At the DFT (PBE) level, tetragonal CCrNW in I-4m2 (at 6 gigapascals) shows a net magnetization of 0.46 μB/atom.

According to RPBE, rhombohedral ordered Cd0.5Zn0.5Se in R3m has an atomic volume of 27.8 Å^3/atom.

At the PET-OMAD-S (machine-learned potential) level, an ultrathin sheet of PtTe2 (biaxial strain ε_∥ = +2%) shows an energy relative to the unstrained structure of 6.910 meV/atom and a mean normal membrane stress (tension positive) of 1.214 N/m.

At the DFT-LDA level, cubic FeMnNi6 in Fm-3m shows a net magnetization of 1.17 μB/atom.

At the DFT (PBEsol) level, rhombohedral ordered Mg0.5Cd0.5Ge0.5Si0.5O3 in R3 (+1.5% biaxial strain parallel to (0001)) shows an atomic volume of 10.3 Å^3/atom.

According to DFT (PBE), orthorhombic Fe3NiSc2Si4 in Pma2 has an atomic volume of 13.2 Å^3/atom.

At the rSCAN level, orthorhombic As2Ga2InP in Imm2 (-2% biaxial strain parallel to (001)) shows a calculated VBM–CBM gap of 0.83 eV.

At the DFT (PBEsol) level, TlCu3O2 in R-3m shows a D_calc of 7.214 g/cc, a nearest-neighbor distance averaged over all atoms of 1.964 angstrom and a lattice constant a of 5.824 angstrom.

At the r2SCAN meta-GGA level, monoclinic Ce3O8Zr in C2/m (remark: doubtful) shows an average electron effective mass of 6.20 m0.

According to LAK, rhombohedral C5Ti4W in R-3m (+1.6% biaxial strain in (0001), no Poisson relaxation) has a calculated VBM–CBM gap of 0.00 eV.

According to rev-vdW-DF2, trigonal Ag2AlCo in P3m1 (at 2.5 gigapascals) (remark: doubtful) has an average v_F of 3.779 10⁵ m/s.

According to RPBE, IrPtSi4 in R-3m (at 2 GPa) has a near-Fermi-level density of states (DOS, window half-width ≈ 0.2 eV) of 0.201 states/eV per atom.